Q: What does DD-r2SCAN give for a C–H defect pair (C$_{Si}$–H$_{i}$) in α-quartz O$_{2}$Si (net magnetization 1 μB (q = 0), 0 μB (q = -1), metastable geometry for q = -1) (remark: it has rearranged away from the named sites; one charge is never the lowest (negative U); such values missed their lab check)?
A: The vertical luminescence energy for conduction-band electron capture, initial defect charge 0 is 0.32 eV, the Franck-Condon photoionization energy for electron release from charge -1 is 4.64 eV, the vertical luminescence energy for valence-band hole capture, initial defect charge -1 is 5.94 eV and the vertical optical ionization energy, hole to the valence band, initial charge state 0 is 10.26 eV.